Calculated properties

cubic ordered V3Ge0.5Si0.5 (Pm-3, No. 200), (221) face
functional: PBEsol
work function: 4.1 eV

C40 VSi2, (11-21) face
functional: r2SCAN
work function: 4.4 eV
experimental value: VSi2 (P6222): work function = 3.2 eV (298 K)

tetragonal LaMn2P2 (I4/mmm, No. 139), (001) face
functional: r2SCAN
work function: 2.4 eV

Ti2CuGa (P4/mmm), (212) surface
functional: PBEsol
work function: 4.1 eV

Ho3Co4Ga4 (Immm), (101) surface
functional: r2SCAN
work function: 3.1 eV

IrAl5 (I4/mcm), (100) surface
functional: r2SCAN
work function: 4.3 eV

Heusler Ni2ZrGa (Fm-3m), (110) surface, no spin
functional: r2SCAN
work function: 3.9 eV

tetragonal Tb2MgGe2 (P4/mbm, No. 127), (210) face
functional: PBEsol
work function: 4.0 eV

TiAuGa2 (P4/mmm), (212) surface
functional: r2SCAN
work function: 4.4 eV

monoclinic TiNb4C4 (C2/m, No. 12), (001) face
functional: r2SCAN
work function: 3.4 eV

Ti4MoTe4 (I4/m), (110) surface
functional: r2SCAN
work function: 3.8 eV

Ag3BiSe4 (C2/m), (31-1) surface
functional: r2SCAN+rVV10
work function: 5.0 eV

epsilon-NbN (P63/mmc), (10-11) surface
functional: r2SCAN
work function: 3.9 eV
experimental value: NbN (phase not stated): work function = 3.92 eV

rhombohedral Fe2Co2Ge (R-3m, No. 166), (01-18) face
functional: r2SCAN
work function: 4.4 eV

tetragonal ZrPd2 (I4/mmm, No. 139), (001) face
functional: r2SCAN
work function: 4.5 eV

orthorhombic HfVW (Imma, No. 74), (010) face
functional: r2SCAN
work function: 3.8 eV

hexagonal Pt2InBi (P-6m2, No. 187), (11-20) face
functional: r2SCAN
work function: 4.4 eV

rhombohedral ordered In0.5Al0.5O (R-3m, No. 166), (0001) face
functional: PBEsol
work function: 3.8 eV

tetragonal Ac2SnTe (I4_1/amd, No. 141), (105) face
functional: r2SCAN
work function: 3.2 eV

rhombohedral Nd2Au2Zn15 (R-3m, No. 166), (10-11) face
functional: r2SCAN
work function: 3.8 eV

orthorhombic BaCuAs2 (Cmcm, No. 63), (110) face
functional: r2SCAN+rVV10
work function: 2.6 eV

tetragonal Sr2Pt4Si2As (I-4m2, No. 119), (112) face
functional: r2SCAN
work function: 4.0 eV

orthorhombic MnFe2Sn3 (Cmmm, No. 65), (221) face
functional: r2SCAN
work function: 4.2 eV

tetragonal Ti5Te4 (I4/m, No. 87), (110) face
functional: r2SCAN+rVV10
work function: 3.8 eV